{"formula": "YCo2Zn5", "sg": "Immm", "xc": "r²SCAN", "interband ε2 (0.5 eV)": 76, "interband ε2 (0.75 eV)": 52, "interband ε2 (1 eV)": 55, "interband ε2 (1.25 eV)": 50, "interband ε2 (1.5 eV)": 38, "interband ε2 (2 eV)": 23}
{"formula": "V2RuC", "sg": "R-3m", "xc": "r²SCAN", "interband ε2 (3 eV)": 19, "interband ε2 (5 eV)": 12}